Simulation summary

We ran HSE06 + spin-orbit coupling on free holes in tetragonal CdZn4Se5 (I-4m2) and found that its Seebeck coefficient at 900 K and a carrier concentration of 1e+18 cm⁻³ is 656 μV/K, its Seebeck coefficient at 900 K and a carrier concentration of 1e+19 cm⁻³ is 458 μV/K, its Seebeck coefficient at 900 K and a carrier concentration of 1e+20 cm⁻³ is 266 μV/K and its Seebeck coefficient at 900 K and a carrier concentration of 1e+21 cm⁻³ is 115 μV/K. When electrons in MgS2O7 (P-1) is calculated with r2SCAN + spin-orbit coupling, the Seebeck coefficient at 900 K and a carrier concentration of 1e+18 cm⁻³ is -578 μV/K, the Seebeck coefficient at 900 K and a carrier concentration of 1e+19 cm⁻³ is -381 μV/K, the Seebeck coefficient at 900 K and a carrier concentration of 1e+20 cm⁻³ is -193 μV/K and the Seebeck coefficient at 900 K and a carrier concentration of 1e+21 cm⁻³ is -51 μV/K. We ran HSE06 + spin-orbit coupling on CB electrons in orthorhombic Ca2HfO4 (Pbam) and found that its Seebeck coefficient at 900 K and a carrier concentration of 1e+18 cm⁻³ is -599 μV/K, its Seebeck coefficient at 900 K and a carrier concentration of 1e+19 cm⁻³ is -402 μV/K, its Seebeck coefficient at 900 K and a carrier concentration of 1e+20 cm⁻³ is -213 μV/K and its Seebeck coefficient at 900 K and a carrier concentration of 1e+21 cm⁻³ is -78 μV/K. When holes in Cu2CdSiTe2S2 (C2) is calculated with r2SCAN + spin-orbit coupling (remark: The undoped crystal's own electrons and holes change the coefficient by 10 μV/K or more up to 10¹⁸ per cm³ at 900 K, and the second set's often at heavier doping and lower temperature too. Those values hang on the gap, and on giving electrons and holes the same relaxation time. r2SCAN usually makes a gap too narrow. HSE06 gives these bands a gap of 1.55 eV), the Seebeck coefficient at 900 K and a carrier concentration of 1e+18 cm⁻³ is 634 μV/K, the Seebeck coefficient at 900 K and a carrier concentration of 1e+19 cm⁻³ is 507 μV/K, the Seebeck coefficient at 900 K and a carrier concentration of 1e+20 cm⁻³ is 320 μV/K and the Seebeck coefficient at 900 K and a carrier concentration of 1e+21 cm⁻³ is 163 μV/K. We ran HSE06 + spin-orbit coupling on CB electrons in chalcopyrite AgGaS2 and found that its Seebeck coefficient at 900 K and a carrier concentration of 1e+18 cm⁻³ is -430 μV/K, its Seebeck coefficient at 900 K and a carrier concentration of 1e+19 cm⁻³ is -238 μV/K and its Seebeck coefficient at 900 K and a carrier concentration of 1e+20 cm⁻³ is -88 μV/K. When CB electrons in triclinic CeHf3O8 (P1) is calculated with HSE06 + spin-orbit coupling (remark: The electrons are so heavy that they may hop rather than move in bands, which the calculation assumes), the Seebeck coefficient at 900 K and a carrier concentration of 1e+18 cm⁻³ is -894 μV/K, the Seebeck coefficient at 900 K and a carrier concentration of 1e+19 cm⁻³ is -696 μV/K, the Seebeck coefficient at 900 K and a carrier concentration of 1e+20 cm⁻³ is -497 μV/K and the Seebeck coefficient at 900 K and a carrier concentration of 1e+21 cm⁻³ is -298 μV/K. We ran r2SCAN + spin-orbit coupling on free holes in tetragonal Cu2MgSnTe4 (I-42m) (remark: The undoped crystal's own electrons and holes change the coefficient by 10 μV/K or more up to 10¹⁹ per cm³ at 600 K and up to 10²⁰ at 900 K, and the second set's often at heavier doping and lower temperature too. Those values, of which some even have their sign reversed, hang on the gap, and on giving electrons and holes the same relaxation time. r2SCAN usually makes a gap too narrow. HSE06 gives these bands a gap of 0.75 eV) and found that its Seebeck coefficient at 900 K and a carrier concentration of 1e+18 cm⁻³ is -18 μV/K, its Seebeck coefficient at 900 K and a carrier concentration of 1e+19 cm⁻³ is 68 μV/K, its Seebeck coefficient at 900 K and a carrier concentration of 1e+20 cm⁻³ is 218 μV/K and its Seebeck coefficient at 900 K and a carrier concentration of 1e+21 cm⁻³ is 105 μV/K. When free holes in cubic LaPdBi (F-43m) is calculated with r2SCAN + spin-orbit coupling (remark: The undoped crystal's own electrons and holes change the coefficient by 10 μV/K or more up to 10¹⁸ per cm³ at 300 K, up to 10¹⁹ at 600 K and up to 10²⁰ at 900 K, and the second set's often at heavier doping and lower temperature too. Those values, of which some even have their sign reversed, hang on the gap, and on giving electrons and holes the same relaxation time. HSE06 gives these bands a gap of 0.24 eV), the Seebeck coefficient at 900 K and a carrier concentration of 1e+18 cm⁻³ is -7 μV/K, the Seebeck coefficient at 900 K and a carrier concentration of 1e+19 cm⁻³ is 17 μV/K and the Seebeck coefficient at 900 K and a carrier concentration of 1e+20 cm⁻³ is 117 μV/K. When electrons in AuPS4 (P-1) is calculated with r2SCAN + spin-orbit coupling (remark: The undoped crystal's own electrons and holes change the coefficient by 10 μV/K or more up to 10¹⁸ per cm³ at 900 K, and the second set's often at heavier doping and lower temperature too. Those values hang on the gap, and on giving electrons and holes the same relaxation time. r2SCAN usually makes a gap too narrow. HSE06 gives these bands a gap of 1.90 eV), the Seebeck coefficient at 900 K and a carrier concentration of 1e+18 cm⁻³ is -673 μV/K, the Seebeck coefficient at 900 K and a carrier concentration of 1e+19 cm⁻³ is -511 μV/K, the Seebeck coefficient at 900 K and a carrier concentration of 1e+20 cm⁻³ is -316 μV/K and the Seebeck coefficient at 900 K and a carrier concentration of 1e+21 cm⁻³ is -139 μV/K. We ran r2SCAN + spin-orbit coupling on free holes in monoclinic BaPt4As6 (C2/c) (remark: The undoped crystal's own electrons and holes change the coefficient by 10 μV/K or more up to 10¹⁸ per cm³ at 600 K and up to 10¹⁹ at 900 K, and the second set's often at heavier doping and lower temperature too. Those values, of which some even have their sign reversed, hang on the gap, and on giving electrons and holes the same relaxation time. r2SCAN usually makes a gap too narrow. HSE06 gives these bands a gap of 0.64 eV) and found that its Seebeck coefficient at 900 K and a carrier concentration of 1e+18 cm⁻³ is -47 μV/K, its Seebeck coefficient at 900 K and a carrier concentration of 1e+19 cm⁻³ is 187 μV/K, its Seebeck coefficient at 900 K and a carrier concentration of 1e+20 cm⁻³ is 272 μV/K and its Seebeck coefficient at 900 K and a carrier concentration of 1e+21 cm⁻³ is 107 μV/K. We ran r2SCAN + spin-orbit coupling on CB electrons in D023 Pd3Tl (remark: The undoped crystal's own electrons and holes change the coefficient by 10 μV/K or more up to 10²¹ per cm³ at 300 K, up to 10²¹ at 600 K and up to 10²¹ at 900 K, and the second set's often at heavier doping and lower temperature too. Those values, of which some even have their sign reversed, hang on the overlap, and on giving electrons and holes the same relaxation time) and found that its Seebeck coefficient at 900 K and a carrier concentration of 1e+18 cm⁻³ is -12 μV/K, its Seebeck coefficient at 900 K and a carrier concentration of 1e+19 cm⁻³ is -12 μV/K, its Seebeck coefficient at 900 K and a carrier concentration of 1e+20 cm⁻³ is -14 μV/K and its Seebeck coefficient at 900 K and a carrier concentration of 1e+21 cm⁻³ is -31 μV/K. We ran HSE06 + spin-orbit coupling on free holes in tetragonal Nb2NiRuSn2 (I-42d) and found that its Seebeck coefficient at 900 K and a carrier concentration of 1e+18 cm⁻³ is -45 μV/K, its Seebeck coefficient at 900 K and a carrier concentration of 1e+19 cm⁻³ is 321 μV/K, its Seebeck coefficient at 900 K and a carrier concentration of 1e+20 cm⁻³ is 357 μV/K and its Seebeck coefficient at 900 K and a carrier concentration of 1e+21 cm⁻³ is 200 μV/K. When free holes in rhombohedral CaHfO3 (R-3c) is calculated with r2SCAN + spin-orbit coupling, the Seebeck coefficient at 900 K and a carrier concentration of 1e+18 cm⁻³ is 827 μV/K, the Seebeck coefficient at 900 K and a carrier concentration of 1e+19 cm⁻³ is 629 μV/K, the Seebeck coefficient at 900 K and a carrier concentration of 1e+20 cm⁻³ is 435 μV/K and the Seebeck coefficient at 900 K and a carrier concentration of 1e+21 cm⁻³ is 262 μV/K. We ran HSE06 + spin-orbit coupling on free holes in rhombohedral BiScSe3 (R3m) and found that its Seebeck coefficient at 900 K and a carrier concentration of 1e+18 cm⁻³ is 296 μV/K, its Seebeck coefficient at 900 K and a carrier concentration of 1e+19 cm⁻³ is 355 μV/K, its Seebeck coefficient at 900 K and a carrier concentration of 1e+20 cm⁻³ is 186 μV/K and its Seebeck coefficient at 900 K and a carrier concentration of 1e+21 cm⁻³ is 61 μV/K. When free holes in monoclinic Pt2GeO6 (C2/m) is calculated with r2SCAN + spin-orbit coupling, the Seebeck coefficient at 900 K and a carrier concentration of 1e+18 cm⁻³ is 809 μV/K, the Seebeck coefficient at 900 K and a carrier concentration of 1e+19 cm⁻³ is 611 μV/K, the Seebeck coefficient at 900 K and a carrier concentration of 1e+20 cm⁻³ is 412 μV/K and the Seebeck coefficient at 900 K and a carrier concentration of 1e+21 cm⁻³ is 215 μV/K. When free holes in cubic Mg6TiO8 (Fm-3m) is calculated with HSE06 + spin-orbit coupling, the Seebeck coefficient at 900 K and a carrier concentration of 1e+18 cm⁻³ is 876 μV/K, the Seebeck coefficient at 900 K and a carrier concentration of 1e+19 cm⁻³ is 678 μV/K, the Seebeck coefficient at 900 K and a carrier concentration of 1e+20 cm⁻³ is 479 μV/K and the Seebeck coefficient at 900 K and a carrier concentration of 1e+21 cm⁻³ is 280 μV/K. We ran r2SCAN + spin-orbit coupling on CB electrons in orthorhombic ScCuSi (Pnma) (remark: The undoped crystal's own electrons and holes change the coefficient by 10 μV/K or more up to 10²¹ per cm³ at 300 K, up to 10²¹ at 600 K and up to 10²¹ at 900 K, and the second set's often at heavier doping and lower temperature too. Those values, of which some even have their sign reversed, hang on the overlap, and on giving electrons and holes the same relaxation time. r2SCAN can close a real gap. HSE06 gives these bands no gap) and found that its Seebeck coefficient at 900 K and a carrier concentration of 1e+18 cm⁻³ is 5 μV/K, its Seebeck coefficient at 900 K and a carrier concentration of 1e+19 cm⁻³ is 5 μV/K, its Seebeck coefficient at 900 K and a carrier concentration of 1e+20 cm⁻³ is 4 μV/K and its Seebeck coefficient at 900 K and a carrier concentration of 1e+21 cm⁻³ is -9 μV/K. We ran HSE06 + spin-orbit coupling on free holes in tetragonal ScNbSi2O8 (I-4m2) and found that its Seebeck coefficient at 900 K and a carrier concentration of 1e+18 cm⁻³ is 810 μV/K, its Seebeck coefficient at 900 K and a carrier concentration of 1e+19 cm⁻³ is 612 μV/K, its Seebeck coefficient at 900 K and a carrier concentration of 1e+20 cm⁻³ is 415 μV/K and its Seebeck coefficient at 900 K and a carrier concentration of 1e+21 cm⁻³ is 230 μV/K. We ran r2SCAN + spin-orbit coupling on CB electrons in triclinic Sr3Al3N5 (P-1) and found that its Seebeck coefficient at 900 K and a carrier concentration of 1e+18 cm⁻³ is -514 μV/K, its Seebeck coefficient at 900 K and a carrier concentration of 1e+19 cm⁻³ is -320 μV/K, its Seebeck coefficient at 900 K and a carrier concentration of 1e+20 cm⁻³ is -151 μV/K and its Seebeck coefficient at 900 K and a carrier concentration of 1e+21 cm⁻³ is -60 μV/K. We ran HSE06 + spin-orbit coupling on CB electrons in CuAu-ordered Ga2AsP and found that its Seebeck coefficient at 900 K and a carrier concentration of 1e+18 cm⁻³ is -650 μV/K, its Seebeck coefficient at 900 K and a carrier concentration of 1e+19 cm⁻³ is -455 μV/K, its Seebeck coefficient at 900 K and a carrier concentration of 1e+20 cm⁻³ is -276 μV/K and its Seebeck coefficient at 900 K and a carrier concentration of 1e+21 cm⁻³ is -130 μV/K. When CB electrons in orthorhombic Sr2Al6O11 (Pnnm) is calculated with r2SCAN + spin-orbit coupling, the Seebeck coefficient at 900 K and a carrier concentration of 1e+18 cm⁻³ is -530 μV/K, the Seebeck coefficient at 900 K and a carrier concentration of 1e+19 cm⁻³ is -334 μV/K and the Seebeck coefficient at 900 K and a carrier concentration of 1e+20 cm⁻³ is -150 μV/K. We ran r2SCAN + spin-orbit coupling on free holes in orthorhombic Cu2O3 (Fdd2) (remark: The undoped crystal's own electrons and holes change the coefficient by 10 μV/K or more up to 10¹⁸ per cm³ at 300 K, up to 10²⁰ at 600 K and up to 10²¹ at 900 K, and the second set's often at heavier doping and lower temperature too. Those values, of which some even have their sign reversed, hang on the gap, and on giving electrons and holes the same relaxation time. r2SCAN usually makes a gap too narrow. HSE06 gives these bands a gap of 1.52 eV; The holes are so heavy that they may hop rather than move in bands, which the calculation assumes) and found that its Seebeck coefficient at 900 K and a carrier concentration of 1e+18 cm⁻³ is -236 μV/K, its Seebeck coefficient at 900 K and a carrier concentration of 1e+19 cm⁻³ is -235 μV/K, its Seebeck coefficient at 900 K and a carrier concentration of 1e+20 cm⁻³ is -215 μV/K and its Seebeck coefficient at 900 K and a carrier concentration of 1e+21 cm⁻³ is 137 μV/K. We ran HSE06 + spin-orbit coupling on holes in YAuO3 (Pbcm) and found that its Seebeck coefficient at 900 K and a carrier concentration of 1e+18 cm⁻³ is 811 μV/K, its Seebeck coefficient at 900 K and a carrier concentration of 1e+19 cm⁻³ is 612 μV/K, its Seebeck coefficient at 900 K and a carrier concentration of 1e+20 cm⁻³ is 414 μV/K and its Seebeck coefficient at 900 K and a carrier concentration of 1e+21 cm⁻³ is 217 μV/K. When free holes in monoclinic BaYF5 (C2/c) is calculated with HSE06 + spin-orbit coupling (remark: The holes are so heavy that they may hop rather than move in bands, which the calculation assumes), the Seebeck coefficient at 900 K and a carrier concentration of 1e+18 cm⁻³ is 874 μV/K, the Seebeck coefficient at 900 K and a carrier concentration of 1e+19 cm⁻³ is 676 μV/K, the Seebeck coefficient at 900 K and a carrier concentration of 1e+20 cm⁻³ is 478 μV/K and the Seebeck coefficient at 900 K and a carrier concentration of 1e+21 cm⁻³ is 283 μV/K. When CB electrons in monoclinic Ga2Ti2O7 (P2_1/c) is calculated with HSE06 + spin-orbit coupling, the Seebeck coefficient at 900 K and a carrier concentration of 1e+18 cm⁻³ is -812 μV/K, the Seebeck coefficient at 900 K and a carrier concentration of 1e+19 cm⁻³ is -614 μV/K, the Seebeck coefficient at 900 K and a carrier concentration of 1e+20 cm⁻³ is -415 μV/K and the Seebeck coefficient at 900 K and a carrier concentration of 1e+21 cm⁻³ is -215 μV/K. When electrons in BaLaAuTeSe2 (Cmcm) is calculated with r2SCAN + spin-orbit coupling, the Seebeck coefficient at 900 K and a carrier concentration of 1e+18 cm⁻³ is -660 μV/K, the Seebeck coefficient at 900 K and a carrier concentration of 1e+19 cm⁻³ is -463 μV/K, the Seebeck coefficient at 900 K and a carrier concentration of 1e+20 cm⁻³ is -268 μV/K and the Seebeck coefficient at 900 K and a carrier concentration of 1e+21 cm⁻³ is -89 μV/K. When free holes in tetragonal AgScCr2O8 (I-4m2) is calculated with HSE06 + spin-orbit coupling, the Seebeck coefficient at 900 K and a carrier concentration of 1e+18 cm⁻³ is 750 μV/K, the Seebeck coefficient at 900 K and a carrier concentration of 1e+19 cm⁻³ is 552 μV/K, the Seebeck coefficient at 900 K and a carrier concentration of 1e+20 cm⁻³ is 354 μV/K and the Seebeck coefficient at 900 K and a carrier concentration of 1e+21 cm⁻³ is 160 μV/K. We ran r2SCAN + spin-orbit coupling on free holes in rhombohedral KBe2(BO3)F2 (R-3c) and found that its Seebeck coefficient at 900 K and a carrier concentration of 1e+18 cm⁻³ is 835 μV/K, its Seebeck coefficient at 900 K and a carrier concentration of 1e+19 cm⁻³ is 637 μV/K, its Seebeck coefficient at 900 K and a carrier concentration of 1e+20 cm⁻³ is 438 μV/K and its Seebeck coefficient at 900 K and a carrier concentration of 1e+21 cm⁻³ is 242 μV/K. We ran r2SCAN + spin-orbit coupling on electrons in ZnMo2O7 (P21) (remark: The electrons are so heavy that they may hop rather than move in bands, which the calculation assumes) and found that its Seebeck coefficient at 900 K and a carrier concentration of 1e+18 cm⁻³ is -860 μV/K, its Seebeck coefficient at 900 K and a carrier concentration of 1e+19 cm⁻³ is -662 μV/K, its Seebeck coefficient at 900 K and a carrier concentration of 1e+20 cm⁻³ is -463 μV/K and its Seebeck coefficient at 900 K and a carrier concentration of 1e+21 cm⁻³ is -265 μV/K. We ran HSE06 + spin-orbit coupling on CB electrons in cubic Cs2RbYF6 (Fm-3m) and found that its Seebeck coefficient at 900 K and a carrier concentration of 1e+18 cm⁻³ is -542 μV/K, its Seebeck coefficient at 900 K and a carrier concentration of 1e+19 cm⁻³ is -345 μV/K and its Seebeck coefficient at 900 K and a carrier concentration of 1e+20 cm⁻³ is -162 μV/K. We ran r2SCAN + spin-orbit coupling on CB electrons in monoclinic BaAg2GeSe2S2 (C2) (remark: The undoped crystal's own electrons and holes change the coefficient by 10 μV/K or more up to 10¹⁸ per cm³ at 900 K, and the second set's often at heavier doping and lower temperature too. Those values hang on the gap, and on giving electrons and holes the same relaxation time. r2SCAN usually makes a gap too narrow. HSE06 gives these bands a gap of 1.29 eV) and found that its Seebeck coefficient at 900 K and a carrier concentration of 1e+18 cm⁻³ is -448 μV/K, its Seebeck coefficient at 900 K and a carrier concentration of 1e+19 cm⁻³ is -382 μV/K, its Seebeck coefficient at 900 K and a carrier concentration of 1e+20 cm⁻³ is -199 μV/K and its Seebeck coefficient at 900 K and a carrier concentration of 1e+21 cm⁻³ is -78 μV/K. We ran r2SCAN + spin-orbit coupling on CB electrons in rhombohedral BaNb2V2O11 (R-3m) and found that its Seebeck coefficient at 900 K and a carrier concentration of 1e+18 cm⁻³ is -733 μV/K, its Seebeck coefficient at 900 K and a carrier concentration of 1e+19 cm⁻³ is -535 μV/K, its Seebeck coefficient at 900 K and a carrier concentration of 1e+20 cm⁻³ is -341 μV/K and its Seebeck coefficient at 900 K and a carrier concentration of 1e+21 cm⁻³ is -165 μV/K.